DFT results

- *CHC(O)CHCC → *CHCCHCC + *O on the Al/Ru-terminated RuAl(110) facet: r2SCAN+rVV10//rev-vdW-DF2 (remark: the same calculation in rev-vdW-DF2 missed its lab check; the slab's lower magnetic state isn't used) activation barrier from the adsorbed reactant 0.82 eV
- precursor complex in the gas-phase ligand metathesis of Ta(CH3)3Cl2 with AlCl3 giving Ta(CH3)2Cl3 and Al(CH3)Cl2, multiplicity = 1: ωB97X-D3(BJ) Al-C distance (bond that the reaction forms) 3.55 Å, Al-C Mayer bond order (bond that the reaction forms) 0.00